First-principles data

Compound & Symmetry & Functional & Time between a hot electron's emissions of polar phonons [fs] & Cooling rate of a hot electron by polar phonons [eV/ps] & Mass of a hot electron [mₑ] & Time between a hot hole's emissions of polar phonons [fs] & Cooling rate of a hot hole by polar phonons [eV/ps] & Mass of a hot hole [mₑ] \\
\hline
Li2 Se2 Zn1 & #160 & DFT (r2SCAN) & 15.2 & 2.084 & 0.204 & 6.6 & 4.813 & 1.105 \\